| compound | symmetry | case | method | remark | result |
|---|---|---|---|---|---|
| CoWP2 | P63/mmc | - | PBEsol | - | D(E) averaged from about 0.4 eV below to about 0.4 eV above EF 0.402 states/eV per atom |
| C2MoTa2V | P3m1 | Mn replacing vanadium (Mn_{V}), 1 out of 4 | PBEsol | doubtful: the average over energy may be far from the value at the Fermi level itself, and can even change the other way | D(E) averaged from about 0.4 eV below to about 0.4 eV above EF 0.467 states/eV per atom |
| C6Nb4TaTi | P1 | neutral C vacancy (V_{C}) (next to 4 Nb and 2 Ta), 36-atom host supercell | LDA | - | D(E) averaged from about 0.4 eV below to about 0.4 eV above EF 0.341 states/eV per atom |
| IrSi2Y2 | C2/m | Ag replacing Ir (Ag_{Ir}), 1 out of 6 | HSE12 | - | D(E) averaged from about 0.4 eV below to about 0.4 eV above EF 0.408 states/eV per atom |
| C2Ge5Si5Sn2 | P1 | neutral Ge antisite on the Si site (Ge_{Si}) (site 3 of 5), 28-atom host supercell | HISS | - | D(E) averaged from about 0.4 eV below to about 0.4 eV above EF 0.073 states/eV per atom |
| Ag4Ba2InSn3 | C222 | Cd replacing Sn (Cd_{Sn}) (5-fold site), 1 out of 9 | BEEF-vdW | - | D(E) averaged from about 0.4 eV below to about 0.4 eV above EF 0.510 states/eV per atom |
| Ag2CuAl | P2/m | neutral C interstitial, 32-atom cell | vdW-DF | - | D(E) averaged from about 0.4 eV below to about 0.4 eV above EF 0.270 states/eV per atom |
| AuCu3 | P63/mmc | neutral Cu antisite on the Au site (Cu_{Au}), 24-atom host supercell | r2SCAN | doubtful | D(E) averaged from about 0.4 eV below to about 0.4 eV above EF 0.318 states/eV per atom |
| Cd5Hg2MgTe8 | Pm | neutral Te vacancy (V_{Te}) (site 5 of 8), 32-atom host supercell | r2SCAN | - | D(E) averaged from about 0.4 eV below to about 0.4 eV above EF 0.120 states/eV per atom |
| Al2CoIr2Ti2V | P-4m2 | Ge replacing Al (Ge_{Al}), 1 out of 8 | PBEsol | - | D(E) averaged from about 0.4 eV below to about 0.4 eV above EF 0.557 states/eV per atom; spin polarization near the Fermi level -24.04 %; total magnetic moment per cell 12.97 Bohr magnetons; largest local spin magnetic moment μ_spin 1.772 Bohr magnetons |
| Ag2Cu3Pd4 | C2/m | neutral H interstitial defect (H_{i}), 36-atom host supercell | r²SCAN+SOC | - | D(E) averaged from about 0.4 eV below to about 0.4 eV above EF 0.429 states/eV per atom |
| AgZn2Zr | Fm-3m | - | BLYP | - | D(E) averaged from about 0.4 eV below to about 0.4 eV above EF 0.443 states/eV per atom |